First-principles data

At the MACE-MPA-0 (machine-learned potential) level, ZrTiSi (space group Pnma) shows a volume per atom of 17.5 Å^3/atom.